1. bixbyite In$_{2}$O$_{3}$, migration of the Al interstitial, 3+ charge state: RPA+ on HSE06's orbitals (remark: this method missed its lab check) ΔE$_{m}$ for three-dimensional migration 1.63 eV
2. Ru$_{0.75}$Ti$_{0.25}$ in P6$_{3}$/mmc, No. 194, configurationally random alloy: r2SCAN cell volume per atom 14 Å3/atom
3. LaV$_{3}$O$_{9}$ in P2$_{1}$/m, No. 11, Cl dopant on an O site (Cl$_\text{O}$), 2e site (0.07, 0.25, 0.35): HSE06 charge-state transition level (+1/0) referenced to the VBM 2.40 eV, charge-state transition level (+1/0) under the CBM 1.80 eV
4. SrGaTaO$_{5}$ in C2/c, No. 15, N dopant on an O site (NO), 8f (0.1, 0.2, 0.6): r2SCAN with HSE06 band edges N$_{unpaired}$ (q = +3) 0.00, N$_{unpaired}$ (q = +2) 1, N$_{unpaired}$ (q = +1) 0.00, N$_{unpaired}$ (q = 0) 1, N$_{unpaired}$ (q = -1) 0.00